Formula; Symmetry; Case; Theory; Density of states within about 0.4 eV of the Fermi level [states/eV per atom]
hexagonal Pd3Au2In3; P63/mcm, hexagonal; Ag_Au, sublattice concentration 1/8; DFT-PBEsol; 0.436